Calculated properties

With r2SCAN+rVV10, we obtain for La6As5 (C2/m) (remark: metallic, and in good metals electrons carry most of the heat) a bulk over shear modulus of 1.67, a longitudinal sound speed of 4.23 km/s, a transverse sound speed of 2.44 km/s, a mean sound speed of 2.71 km/s, a Debye temperature of 255 K and a minimum lattice thermal conductivity of 0.51 W/(m K).
Calculations on FeCa3N3 (P6_3/m) with r2SCAN meta-GGA yield a bulk over shear modulus of 1.72, a longitudinal sound speed of 6.77 km/s, a transverse sound speed of 3.87 km/s, a mean sound speed of 4.30 km/s, a Debye temperature of 511 K and a minimum lattice thermal conductivity of 1.3 W/(m K).
With r2SCAN meta-GGA, we obtain for Zr2InBa3O9 (P-3m1) (remark: metallic, and in good metals electrons carry most of the heat) a bulk over shear modulus of 1.86, a longitudinal sound speed of 6.20 km/s, a transverse sound speed of 3.47 km/s, a mean sound speed of 3.87 km/s, a Debye temperature of 466 K and a minimum lattice thermal conductivity of 1.2 W/(m K).
With r2SCAN+rVV10, we obtain for NiTa2S4 (P-3m1) (remark: metallic, and in good metals electrons carry most of the heat) a bulk over shear modulus of 1.67, a longitudinal sound speed of 4.14 km/s, a transverse sound speed of 2.39 km/s, a mean sound speed of 2.65 km/s, a Debye temperature of 310 K and a minimum lattice thermal conductivity of 0.77 W/(m K).
With r2SCAN meta-GGA, we obtain for La2CuZn3Ge4 (P-4m2) (remark: metallic, and in good metals electrons carry most of the heat) a bulk over shear modulus of 1.94, a longitudinal sound speed of 4.49 km/s, a transverse sound speed of 2.48 km/s, a mean sound speed of 2.77 km/s, a Debye temperature of 307 K and a minimum lattice thermal conductivity of 0.73 W/(m K).
Calculations on Mn12Gd (Imm2) with r2SCAN meta-GGA (remark: metallic, and in good metals electrons carry most of the heat) yield a bulk over shear modulus of 1.10, a longitudinal sound speed of 4.74 km/s, a transverse sound speed of 3.04 km/s, a mean sound speed of 3.34 km/s, a Debye temperature of 394 K and a minimum lattice thermal conductivity of 0.95 W/(m K).
Calculations on Ca4AsNTe (Cmcm) with r2SCAN+rVV10 yield a bulk over shear modulus of 1.46, a longitudinal sound speed of 5.41 km/s, a transverse sound speed of 3.23 km/s, a mean sound speed of 3.58 km/s, a Debye temperature of 368 K and a minimum lattice thermal conductivity of 0.79 W/(m K).
With r2SCAN+rVV10, we obtain for La6Bi2ON (Fm-3m) (remark: metallic, and in good metals electrons carry most of the heat) a bulk over shear modulus of 2.01, a longitudinal sound speed of 3.96 km/s, a transverse sound speed of 2.17 km/s, a mean sound speed of 2.41 km/s, a Debye temperature of 243 K and a minimum lattice thermal conductivity of 0.53 W/(m K).